Simulation summary

compound; symmetry; method; formation energy [eV per atom]
cerium yttrium iridium boride (CeYIr₆B₄); P6/mmm; MACE-MPA-0 (machine-learned potential); -0.68
SrSnTi2O6; Amm2; PBE; -2.72